Computed values

compound  symmetry  method  result
Rb2Sb4S7  P21/c  r2SCAN+rVV10  effective electron mass at 14° to the a direction 0.19 m_0; electron m* (∥ b) 0.46 m_0; me* at 14° from the ab-plane normal 1.3 m_0
SrRh2As2  P21/c  r2SCAN  Sr 4d partial density of states at the Fermi level per eV per Sr atom 0.28; Rh 4d partial density of states at the Fermi level per eV per Rh atom 0.33; As 4s partial density of states at the Fermi level per eV per As atom 0.017; As 4p partial density of states at the Fermi level per eV per As atom 0.24
Rb2LiRhF6  R-3m  r2SCAN  average net Bader charge per Rb atom 0.91 e; average net Bader charge per Li atom 0.92 e; average net Bader charge per Rh atom 1.63 e; average net Bader charge per F atom -0.73 e
La2Ru2B2C  C2/m  r2SCAN  average volume per atom 16.9 Å³/atom